Simulation summary

With r²SCAN on r²SCAN+rVV10 geometries, we obtain for a surface Zn atom (bonded to 4 O; 1.2 Å below the adsorbate-free surface's top heavy atom; one of 4 alike) beside reacted SiMe3Cl (split into C3H9Si (on O) and Cl (on Zn)) on hydroxylated w-ZnO(0001) with a bridging OH coverage of 5.6 nm⁻² (adsorbate coverage of 0.92 per nm²) (remark: the slab has an unscreened polarization field; other products may be lower) a Bader charge on Zn in the ground state of 1.31 e, a Bader charge of Zn with the core hole (hole charge included) of 1.87 e and a full span of initial-state Zn 2p3/2 XPS shifts within the set of like atoms (highest − lowest) of 0.42 eV.